Simulation summary

Bi2Ge3Te6 (R-3m) by r2SCAN+rVV10 → Pugh's ratio B/G 1.43, vl 3.20 km/s, shear sound velocity 1.93 km/s, mean sound velocity vm 2.13 km/s, characteristic Debye temperature Θ 204 K, κ_min 0.41 W/(m K)
ZnMnP2O7 (P2_1/c) by r2SCAN+U → number of electrons in occupied 3d states per Zn atom 10, VBM-referenced center of mass of the occupied Zn 3d partial DOS -5.08 eV, number of electrons in occupied 3d states per Mn atom 5.2, VBM-referenced center of mass of the occupied Mn 3d partial DOS -2.05 eV, number of electrons in occupied 3p states per P atom 1.1, VBM-referenced center of mass of the occupied P 3p partial DOS -6.68 eV
YNi2Ga3 (P6/mmm) by r2SCAN meta-GGA → atomic volume 15.4 Å3/atom
RhIrCuSi (F-43m) by r2SCAN meta-GGA (remark: metallic, and in good metals electrons carry most of the heat) → PBEsol Wiedemann-Franz electronic thermal conductivity κel at room temperature 130 W/(m K), Pugh's ratio B/G 2.86, vl 5.55 km/s, shear sound velocity 2.71 km/s, mean sound velocity vm 3.05 km/s, characteristic Debye temperature Θ 390 K, κ_min 1.1 W/(m K)
Cs2KNa2ReO6 (C2/m) by r2SCAN meta-GGA → hole mass along an axis tilted 5° from [101] 3.3 m0, hole eff. mass (b direction) 7.8 m0, hole mass along an axis tilted 14° from [10−1] 39 m0
LaY4 (I4/m) by r2SCAN meta-GGA → formation energy from the elements 0.07 eV per atom
Rh8Al (I4/mmm) by r2SCAN meta-GGA → shortest Rh–Al distance 2.68 Å, dNN(Rh–Rh) 2.68 Å
Pr3TaO7 (Cmcm) by r2SCAN meta-GGA → number of electrons in occupied 5d states per Pr atom 1.2, VBM-referenced center of mass of the occupied Pr 5d partial DOS -2.28 eV, number of electrons in occupied 5d states per Ta atom 2.3, VBM-referenced center of mass of the occupied Ta 5d partial DOS -3.66 eV, number of electrons in occupied 2p states per O atom 4.9, VBM-referenced center of mass of the occupied O 2p partial DOS -1.88 eV
Zr2Pt4AlSi3 (P-4m2) by r2SCAN meta-GGA → ε2^inter(3 eV) 15, ε2^inter(5 eV) 9.5
Cs2(H3PO4)(SeO4) (P2_1/c) by r2SCAN meta-GGA → conduction-band effective mass along b 0.62 m0, effective electron mass at 8° to the c direction 0.69 m0, electron effective mass m* along a direction tilted 8° from the reciprocal axis a* 0.86 m0
SrAgScS3 (P2_1/m) by r2SCAN meta-GGA → number of electrons in occupied 4d states per Ag atom 9.7, VBM-referenced center of mass of the occupied Ag 4d partial DOS -4.21 eV, number of electrons in occupied 3d states per Sc atom 1.6, number of electrons in occupied 3p states per S atom 5.0, VBM-referenced center of mass of the occupied S 3p partial DOS -2.72 eV
Na3Bi(AsO4)(BO3) (P2_1/m) by r2SCAN meta-GGA → computed direct gap Eg,dir with spin-orbit coupling included 3.48 eV